At the r2SCAN+rVV10 level, TlCu2TcCl8 [P-1] shows a CBM effective mass of 7.10 mₑ.
At the r2SCAN+U level, Zn3Co2Fe12O24 [Imm2] shows a CBM effective mass of 8.20 mₑ.
At the DFT (r2SCAN) level, RaHf(BO3)2 [R-3c] shows a CBM effective mass of 0.78 mₑ.
According to r2SCAN+rVV10, C20H40Ag2N2O6S8 [P-1] has a CBM effective mass of 17.00 mₑ.
At the DFT (r2SCAN) level, Sr(NH2)2 [P21/c] shows a CBM effective mass of 0.48 mₑ.
According to r2SCAN+rVV10, K2AuAlCl6 [C2] has a CBM effective mass of 0.93 mₑ.
At the r2SCAN+rVV10 level, KCaInCl4 [I4mm] shows a CBM effective mass of 0.96 mₑ.
According to DFT (r2SCAN), Ba3Bi2WO9 [P-3c1] has a CBM effective mass of 1.80 mₑ.